| formula | symmetry | functional | result |
|---|---|---|---|
| Sc2Cu2Be15 | R-3m | DFT-PBE | formation energy -0.17 eV per atom |
| Na2Rh3PtB4 | C222, orthorhombic | DFT-r2SCAN | density 6.99 g/cm³; cohesive energy 5.27 eV/atom; states at Fermi level 0.172 per eV per atom |